| compound | space group | functional | result |
|---|---|---|---|
| BaAgZnF6 | C2 | DFT-r2SCAN | field gradient Vzz (Ag) -20.8 ×10²¹ V/m²; field gradient's asymmetry (Ag) 0.20; field gradient Vzz (Ba) -5.04 ×10²¹ V/m²; field gradient's asymmetry (Ba) 0.40; quadrupole coupling size (Ba) 28.7 MHz; highest NQR line (Ba) 14.8 MHz |
| monoclinic Sr2PdSb2 | C2/m, no. 12 | r²SCAN+rVV10 | electrons per atom (filled shells, Pd 4d) 9.6; band centre from the Fermi level (filled shells, Pd 4d) -3.08 eV; electrons per atom (filled shells, Sb 5s) 1.7; band centre from the Fermi level (filled shells, Sb 5s) -9.76 eV; electrons per atom (filled shells, Sb 5p) 4.2; band centre from the Fermi level (filled shells, Sb 5p) -2.88 eV |
| hexagonal RaGdSi4N7 | P63mc, no. 186 | DFT-r2SCAN | hole mass (in the ab plane) 7.6 m_e; hole mass (along c) 0.91 m_e |
| rhombohedral RbLi2AsI6 | R-3, no. 148 | r²SCAN+rVV10 | electron density of states mass 7.4 m_e; effective density of conduction states at 300 K 5.1e+20 per cm³; distance to the next conduction band 0.00 eV; hole mass 3.2 m_e; hole density of states mass 9.8 m_e; effective density of valence states at 300 K 7.7e+20 per cm³ |
| orthorhombic CaIn3Sn2 | Cmmm, no. 65 | DFT-r2SCAN | electrons per atom (filled shells, Sn 5p) 2.5; band centre from the Fermi level (filled shells, Sn 5p) -2.90 eV |
| Ti2PtIn | P4/mmm | DFT-r2SCAN | shear modulus 56.4 GPa; Young's modulus 150 GPa; Poisson ratio 0.33; density 9.84 g/cm³; hydrostatic bulk modulus 148 GPa; universal anisotropy index 1.9 |
| tetragonal AgPuTe2 | P-421m, no. 113 | r²SCAN+rVV10 | net magnetic moment 1.2 μB per atom |
| monoclinic Sr2Au8Bi | C2/m, no. 12 | DFT-r2SCAN | plasma frequency 4.09 eV; rms Fermi velocity 6.77 ×10⁵ m/s; resistivity times mean free path 21.8 ×10⁻¹⁶ Ω m²; lowest plasma frequency 3.60 eV; highest plasma frequency 4.60 eV; resistivity times mean free path along best axis 17.5 ×10⁻¹⁶ Ω m² |